Calculated properties

Formula; Space group; Case; Theory; Remark; Result
CdZnSnSe4; I-4; biaxially strained by +2% in the (001) plane; HSE06; -; calculated minimum direct band gap 1.757 eV
ordered BeSe0.5Te0.5; I-42d; (100)-plane biaxial strain: +2.25%, cell clamped out of plane; r2SCAN; -; "strain energy 9.581 meV per atom; mean biaxial stress (tension positive) 3.285 GPa"
BaIrPdO6; P312; biaxially strained by -1.6% in the (0001) plane; BLYP; -; "N(E) within ~0.2 eV of EF 0.317 states/eV per atom; spin polarization around the Fermi energy 15.57 %; largest local spin magnetic moment μ_spin 1.326 μB"
SrNiSiN; P4/nmm; with the lattice vectors of SrNiGeN; PBEsol; doubtful; N(E) within ~0.2 eV of EF 0.304 states/eV per atom
Ti3Pd5; P4/mmm; -1.5% biaxial strain in the (001) plane; HISS; -; calculated E_gap 0.00 eV
LaLuH4; P4/nmm; 2/2 superlattice; r2SCAN; -; "phonon resistivity ρph perpendicular to c at T = 300 K 20.09 micro-ohm cm; c-axis resistivity due to electron-phonon scattering at 300 K 28.37 micro-ohm cm; electron-phonon interaction constant lambda 0.327; electron mean free path at 300 K 7.931 nm"
TiNiCuAl; F-43m; under 4 GPa; SCAN; -; "N(E) within ~0.2 eV of EF 0.468 states/eV per atom; average vF 3.474 10⁵ m/s"
Ca2Sn3O8; C2/m; uniaxial strain ε = +2% along [010]; rigid-ion Morse (force field); -; "strain energy 3.186 meV per atom; uniaxial normal stress (compression negative) 3.651 GPa"